Compound & System & Theory & Remark & Result \\
\hline
a-Ta₂O₅ slab with 4.7 surface OH per nm² & reaction HfCp2Cl2 → Hf(C5H5)2Cl* + Cl* (HfCp2Cl2 = dichlorobis(cyclopentadienyl)hafnium), supercell area of 1.27 nm² & r²SCAN+rVV10 & one patch of a glass that a learned potential made; the slab has a lower form & Hf–O separation at the saddle point for the bond that forms 2.17 angstrom; Cl–Ta separation at the saddle point for the bond that forms 2.41 angstrom; d_TS(Hf–Cl) of the bond cleaved in the reaction 3.03 angstrom; lower bound on the magnitude of the imaginary vibrational frequency at the transition state 23 cm^-1 \\
hydroxylated (1̄11) surface of monoclinic ZrO₂, with 4.5 bridging OH groups per nm² & reaction Hf(NO3)4 → Hf(NO3)3* + NO3*, supercell area of 1.33 nm² & r²SCAN+rVV10 & - & Hf–O separation at the saddle point for the bond that forms 2.02 angstrom; O–Zr separation at the saddle point for the bond that forms 3.22 angstrom; shorter of the two scissile hafnium–oxygen bond distances at the transition state 4.65 angstrom; hafnium–oxygen distance in the transition state for the longer of the two such bonds broken in the reaction 6.50 angstrom; lower bound on the magnitude of the imaginary vibrational frequency at the transition state 73 cm^-1; ZPE(TS) − ZPE(separated reactants) 0.01 eV \\
α-cristobalite SiO2(101) with 4.9 Cl per nm² & reaction HfCl4 → HfCl3* + Cl* (opening one of the surface's Si-O bonds), 1.63 nm² cell & r²SCAN+rVV10 & - & Hf–O separation at the saddle point for the bond that forms 2.14 angstrom; Cl–Si separation at the saddle point for the bond that forms 2.21 angstrom; d_TS(Hf–Cl) of the bond cleaved in the reaction 2.71 angstrom; d_TS(O–Si) of the bond cleaved in the reaction 2.31 angstrom; lower bound on the magnitude of the imaginary vibrational frequency at the transition state 121 cm^-1; ZPE(TS) − ZPE(separated reactants) 0.00 eV \\
a-HfO₂ slab with 6.7 surface OH per nm² & reaction HfCl4 → HfCl3* + Cl*, supercell area of 1.19 nm² & r²SCAN+rVV10 & one patch of a glass that a learned potential made & Hf–O separation at the saddle point for the bond that forms 2.09 angstrom; Cl–Hf separation at the saddle point for the bond that forms 2.53 angstrom; d_TS(Hf–Cl) of the bond cleaved in the reaction 3.06 angstrom; lower bound on the magnitude of the imaginary vibrational frequency at the transition state 54 cm^-1 \\